Simulation summary

At the r2SCAN+rVV10 level, triclinic C<sub>26</sub>H<sub>6</sub>F<sub>10</sub>N<sub>2</sub> [P-1, #2] shows an electron mass (at 19° from [011]) of 4.8 m_e, an electron mass (at 23° from [1−11]) of 8.2 m_e and an electron mass (at 23° from [11−1]) of 12 m_e.
At the r2SCAN+rVV10 level, RbZnSbBr6 [P312] shows an electron mass (in the ab plane) of 1.2 m_e and an electron mass (along c) of 1.6 m_e.
According to r2SCAN, CaSO4 [P6222] has an electron mass (in the ab plane) of 0.67 m_e and an electron mass (along c) of 0.65 m_e.
According to r2SCAN, monoclinic Be2 F8 K1 Tl1 [C2/m, #12] has an electron mass (along b) of 1.1 m_e, an electron mass (along a) of 1.3 m_e and an electron mass (normal to the ab plane) of 4.9 m_e.
According to r2SCAN, Ba3AlN3 [P63/m] has an electron mass (in the ab plane) of 0.24 m_e and an electron mass (along c) of 0.65 m_e.
According to r2SCAN+rVV10, orthorhombic Cs1 Li1 Se3 U1 [Cmcm, #63] has an electron mass (along c) of 3.4 m_e and an electron mass (along a) of 9.9 m_e.
At the r2SCAN level, monoclinic O13 Rb2 Zr6 [C2/m, #12] shows an electron mass (at 7° from the normal to the bc plane) of 1.8 m_e, an electron mass (along b) of 3.6 m_e and an electron mass (at 7° from c) of 6.6 m_e.
According to r2SCAN, trigonal Ba3 Mg1 O9 Pa2 [P-3m1, #164] has an electron mass (in the ab plane) of 16 m_e and an electron mass (along c) of 8.9 m_e.
According to r2SCAN, monoclinic Cu2 Pu1 Rb2 S4 [C2/m, #12] has an electron mass (along a) of 6.4 m_e.
According to r2SCAN, monoclinic Au1 Cs2 F6 [C2/m, #12] has an electron mass (along a) of 7.6 m_e and an electron mass (along b) of 18 m_e.
At the r2SCAN+rVV10 level, Gd2Te3 [Pnma] shows an electron mass (along b) of 0.38 m_e, an electron mass (along c) of 0.43 m_e and an electron mass (along a) of 0.53 m_e.
According to r2SCAN+rVV10, tetragonal Ca1 Sr1 Te2 [P4/mmm, #123] has an electron mass (in the ab plane) of 0.37 m_e and an electron mass (along c) of 0.36 m_e.
At the r2SCAN+rVV10 level, monoclinic LiBr·2H<sub>2</sub>O [P2<sub>1</sub>/c, #14] shows an electron mass (along b) of 0.42 m_e, an electron mass (at 11° from [101]) of 0.43 m_e and an electron mass (at 10° from [10−1]) of 0.47 m_e.
At the r2SCAN+rVV10 level, monoclinic As1 Mg2 P3 Sn2 [C2, #5] shows an electron mass (at 18° from a) of 0.16 m_e, an electron mass (along b) of 0.17 m_e and an electron mass (at 18° from the normal to the ab plane) of 0.17 m_e.
According to r2SCAN, Cs2Cu2P6O18·8H2O [P-1] has an electron mass (along a) of 3.7 m_e.
According to r2SCAN, monoclinic B4 Cu1 Lu2 O10 [P2<sub>1</sub>/c, #14] has an electron mass (at 12° from [10−1]) of 10 m_e, an electron mass (along b) of 21 m_e and an electron mass (at 26° from [101]) of 25 m_e.
According to r2SCAN, orthorhombic Bi2 O8 Os1 Sr1 [Cmmm, #65] has an electron mass (along b) of 0.27 m_e, an electron mass (along a) of 0.55 m_e and an electron mass (along c) of 0.57 m_e.
According to r2SCAN, orthorhombic NaAlF<sub>4</sub> (sodium tetrafluoroaluminate) [Cmcm, #63] has an electron mass (along a) of 0.58 m_e, an electron mass (along b) of 0.59 m_e and an electron mass (along c) of 0.59 m_e.
At the r2SCAN+rVV10 level, triclinic C<sub>30</sub>H<sub>30</sub>ClNO<sub>6</sub>S [P1, #1] shows an electron mass (at 5° from c) of 5.6 m_e.
According to r2SCAN, Li3YBi2S6 [C2/m] has an electron mass (at 2° from a) of 0.34 m_e, an electron mass (along b) of 0.37 m_e and an electron mass (at 2° from the normal to the ab plane) of 4.7 m_e.
At the r2SCAN+rVV10 level, HgHfSe2 [R-3m] shows an electron mass (in the ab plane) of 0.29 m_e and an electron mass (along c) of 0.52 m_e.
At the r2SCAN level, orthorhombic BaZnF<sub>4</sub> (barium zinc fluoride) [Cmc2<sub>1</sub>, #36] shows an electron mass (along c) of 0.51 m_e, an electron mass (along a) of 0.53 m_e and an electron mass (along b) of 0.58 m_e.
At the r2SCAN level, AcGaAlH [P3m1] shows an electron mass (in the ab plane) of 0.66 m_e and an electron mass (along c) of 0.17 m_e.
At the r2SCAN+rVV10 level, monoclinic B1 Br3 K1 [P2<sub>1</sub>/c, #14] shows an electron mass (normal to the ab plane) of 0.79 m_e, an electron mass (along b) of 0.86 m_e and an electron mass (along a) of 1.2 m_e.